DFT results

Within r2SCAN meta-GGA, Pd2Cu2P (Ccc2) is found to have an electrons per atom (filled shells, Pd 4d) of 9.3, a band centre from the Fermi level (filled shells, Pd 4d) of -3.08 eV, an electrons per atom (filled shells, Cu 3d) of 9.7, a band centre from the Fermi level (filled shells, Cu 3d) of -2.96 eV, an electrons per atom (filled shells, P 3p) of 3.9 and a band centre from the Fermi level (filled shells, P 3p) of -5.13 eV.
hexagonal Sc4C2BiP (P-6m2) was studied in r2SCAN meta-GGA, where its electrons per atom (filled shells, Sc 3d) equals 1.7, its electrons per atom (filled shells, C 2p) equals 3.5, its band centre from the Fermi level (filled shells, C 2p) equals -1.85 eV, its electrons per atom (filled shells, Bi 6s) equals 1.8, its band centre from the Fermi level (filled shells, Bi 6s) equals -11.11 eV and its electrons per atom (filled shells, Bi 6p) equals 3.5.
Within r2SCAN+rVV10, orthorhombic Ba3BPS7 (Pnma) is found to have an electrons per atom (filled shells, Ba 5p) of 6.0, a band centre from the valence band top (filled shells, Ba 5p) of -12.10 eV, an electrons per atom (filled shells, B 2p) of 2.3, an electrons per atom (filled shells, P 3p) of 2.8, an electrons per atom (filled shells, S 3p) of 4.9 and a band centre from the valence band top (filled shells, S 3p) of -2.12 eV.
tetragonal CeRbSe4 (P4/nbm) was studied in r2SCAN+rVV10, where its electrons per atom (filled shells, Rb 4p) equals 6.0, its band centre from the valence band top (filled shells, Rb 4p) equals -11.56 eV, its electrons per atom (filled shells, Ce 5d) equals 1.9, its electrons per atom (filled shells, Ce 4f) equals 1.2, its band centre from the valence band top (filled shells, Ce 4f) equals -0.34 eV and its electrons per atom (filled shells, Se 4p) equals 4.4.
monoclinic ScCuAs2O7 (C2) was studied in r2SCAN meta-GGA, where its electrons per atom (filled shells, As 4p) equals 1.1, its band centre from the valence band top (filled shells, As 4p) equals -7.97 eV, its electrons per atom (filled shells, O 2p) equals 4.8 and its band centre from the valence band top (filled shells, O 2p) equals -5.63 eV.
Within r2SCAN meta-GGA, monoclinic Pd2Ni2Ti2ZrAs4 (Pm) is found to have an electrons per atom (filled shells, Pd 4d) of 9.2, a band centre from the Fermi level (filled shells, Pd 4d) of -3.75 eV, an electrons per atom (filled shells, As 4s) of 1.6, a band centre from the Fermi level (filled shells, As 4s) of -12.15 eV, an electrons per atom (filled shells, As 4p) of 3.8 and a band centre from the Fermi level (filled shells, As 4p) of -4.29 eV.
orthorhombic ZrBeCs2Se4 (Fddd) was studied in r2SCAN+rVV10, where its electrons per atom (filled shells, Cs 5p) equals 6.0, its band centre from the valence band top (filled shells, Cs 5p) equals -7.98 eV, its electrons per atom (filled shells, Zr 4d) equals 2.8, its electrons per atom (filled shells, Se 4p) equals 4.7 and its band centre from the valence band top (filled shells, Se 4p) equals -1.60 eV.
monoclinic ScAgRbCl5 (C2/c) was studied in r2SCAN+rVV10, where its electrons per atom (filled shells, Rb 4p) equals 6.0, its band centre from the valence band top (filled shells, Rb 4p) equals -9.28 eV, its electrons per atom (filled shells, Ag 4d) equals 9.9, its band centre from the valence band top (filled shells, Ag 4d) equals -1.63 eV, its electrons per atom (filled shells, Sc 3d) equals 1.5 and its electrons per atom (filled shells, Cl 3p) equals 5.6.
Within r2SCAN meta-GGA, tetragonal AlZr4Ge (P4/mcc) is found to have an electrons per atom (filled shells, Zr 4d) of 3.1, a band centre from the Fermi level (filled shells, Zr 4d) of -1.19 eV, an electrons per atom (filled shells, Al 3p) of 2.4, a band centre from the Fermi level (filled shells, Al 3p) of -1.95 eV, an electrons per atom (filled shells, Ge 4s) of 1.3 and a band centre from the Fermi level (filled shells, Ge 4s) of -8.78 eV.
monoclinic OsCe3I3 (P21/m) was studied in r2SCAN+rVV10, where its electrons per atom (filled shells, Ce 5d) equals 2.1, its band centre from the valence band top (filled shells, Ce 5d) equals -2.68 eV, its electrons per atom (filled shells, Ce 4f) equals 1.2, its band centre from the valence band top (filled shells, Ce 4f) equals -0.45 eV, its electrons per atom (filled shells, Os 5d) equals 7.0 and its band centre from the valence band top (filled shells, Os 5d) equals -2.17 eV.
orthorhombic TaLiFr2Se4 (Fddd) was studied in r2SCAN+rVV10, where its electrons per atom (filled shells, Ta 5d) equals 3.7, its electrons per atom (filled shells, Se 4p) equals 4.8 and its band centre from the valence band top (filled shells, Se 4p) equals -1.51 eV.
Within r2SCAN+rVV10, La4AsSeS2 (P2/m) is found to have an electrons per atom (filled shells, La 5d) of 2.0, an electrons per atom (filled shells, La 4f) of 0.2, a band centre from the Fermi level (filled shells, La 4f) of -2.40 eV, an electrons per atom (filled shells, As 4s) of 1.4, a band centre from the Fermi level (filled shells, As 4s) of -10.62 eV and an electrons per atom (filled shells, As 4p) of 3.7.
tetragonal ScSO4Cl (P4/nmm) was studied in r2SCAN meta-GGA, where its electrons per atom (filled shells, O 2p) equals 4.9 and its band centre from the valence band top (filled shells, O 2p) equals -2.96 eV.
Within r2SCAN meta-GGA, tetragonal Pd7ZrAs2 (I4/mmm) is found to have an electrons per atom (filled shells, As 4p) of 3.5 and a band centre from the Fermi level (filled shells, As 4p) of -4.94 eV.
Within r2SCAN+rVV10, trigonal Sn3As2Te6 (P-3) is found to have an electrons per atom (filled shells, Sn 5s) of 1.9, a band centre from the Fermi level (filled shells, Sn 5s) of -6.75 eV, an electrons per atom (filled shells, Sn 5p) of 1.9, a band centre from the Fermi level (filled shells, Sn 5p) of -4.55 eV, an electrons per atom (filled shells, As 4s) of 1.8 and a band centre from the Fermi level (filled shells, As 4s) of -11.90 eV.
hexagonal Zn15Au (P-6m2) was studied in r2SCAN meta-GGA, where its electrons per atom (filled shells, Au 5d) equals 9.8, its band centre from the Fermi level (filled shells, Au 5d) equals -5.78 eV, its electrons per atom (filled shells, Zn 3d) equals 10 and its band centre from the Fermi level (filled shells, Zn 3d) equals -8.15 eV.
tetragonal ordered YGa0.2Al0.8 (P4/mmm) was studied in r2SCAN meta-GGA, where its electrons per atom (filled shells, Al 3p) equals 2.1 and its band centre from the Fermi level (filled shells, Al 3p) equals -2.29 eV.
tetragonal RhMoTa2 (P4/mmm) was studied in r2SCAN meta-GGA, where its electrons per atom (filled shells, Ta 5d) equals 3.8, its band centre from the Fermi level (filled shells, Ta 5d) equals -2.97 eV, its electrons per atom (filled shells, Mo 4d) equals 5.4, its band centre from the Fermi level (filled shells, Mo 4d) equals -2.54 eV, its electrons per atom (filled shells, Rh 4d) equals 8.2 and its band centre from the Fermi level (filled shells, Rh 4d) equals -3.57 eV.
BaTm2NiO5 (Immm) was studied in r2SCAN+U, where its electrons per atom (filled shells, Ba 5p) equals 5.9, its band centre from the valence band top (filled shells, Ba 5p) equals -11.85 eV, its electrons per atom (filled shells, Tm 5d) equals 1.3, its band centre from the valence band top (filled shells, Tm 5d) equals -3.25 eV, its electrons per atom (filled shells, Ni 3d) equals 8.2 and its band centre from the valence band top (filled shells, Ni 3d) equals -2.96 eV.
Within r2SCAN meta-GGA, La2NiAg (P21/m) is found to have an electrons per atom (filled shells, Ag 4d) of 9.7 and a band centre from the Fermi level (filled shells, Ag 4d) of -5.29 eV.
Within r2SCAN meta-GGA, tetragonal ordered Ta0.8Nb0.2Ir (P4/mmm) is found to have an electrons per atom (filled shells, Ta 5d) of 3.9, a band centre from the Fermi level (filled shells, Ta 5d) of -2.97 eV, an electrons per atom (filled shells, Nb 4d) of 4.2, a band centre from the Fermi level (filled shells, Nb 4d) of -2.66 eV, an electrons per atom (filled shells, Ir 5d) of 7.9 and a band centre from the Fermi level (filled shells, Ir 5d) of -3.38 eV.
tetragonal SnRh2SrSb (P4/nmm) was studied in r2SCAN meta-GGA, where its electrons per atom (filled shells, Rh 4d) equals 8.6, its band centre from the Fermi level (filled shells, Rh 4d) equals -2.46 eV, its electrons per atom (filled shells, Sn 5s) equals 1.4, its band centre from the Fermi level (filled shells, Sn 5s) equals -7.77 eV, its electrons per atom (filled shells, Sn 5p) equals 2.8 and its band centre from the Fermi level (filled shells, Sn 5p) equals -3.10 eV.
Within r2SCAN meta-GGA, tetragonal Cu2BiLaO2S2 (P4mm) is found to have an electrons per atom (filled shells, La 5d) of 1.3, a band centre from the valence band top (filled shells, La 5d) of -4.13 eV, an electrons per atom (filled shells, La 4f) of 0.2, a band centre from the valence band top (filled shells, La 4f) of -3.06 eV, an electrons per atom (filled shells, Bi 6s) of 1.8 and a band centre from the valence band top (filled shells, Bi 6s) of -9.93 eV.
Within r2SCAN+rVV10, triclinic C11H12O5S (P-1) is found to have an electrons per atom (filled shells, S 3p) of 1.7 and a band centre from the valence band top (filled shells, S 3p) of -6.26 eV.